DFT results

Within r2SCAN meta-GGA, an O atom (bonded to 3 Ga; 2.82 Å from the defect) at an O vacancy holding one H (charge -1; as H on metal; the missing O was bonded to 3 In and 1 Ga; nearest metals Ga at 1.9 Å, In at 2.6 Å, In at 2.7 Å, In at 3.1 Å and Ga at 3.2 Å) in a-InGaZnO4 (low density, 5.53 g/cc) (remark: such values missed their lab check; a learned potential made the glass; metals trap two of the electrons, and in HSE06 such forms are almost never as stable as charge +1; includes a lasting rearrangement of the glass) is found to have a ¹⁷O NMR quadrupolar coupling parameter C_Q of 5.81 MHz and a quadrupolar asymmetry of 0.35.